{"formula": "wurtzite gallium nitride", "sg": "P6_3mc, No. 186", "case": "defect pair of F replacing N and a missing Ga atom, charge 0, spin 1/2, about C1 symmetry, nucleus: Ga with 4 N at 1.94 to 1.95 Å, 4.74 Å from the atom with the most spin", "xc": "DD-PBE0 on HSE06 geometries", "e²qQ/h for ⁶⁹Ga [MHz]": 1.41, "integrated spin magnetization in the atom's Voronoi volume [electrons]": 0.003}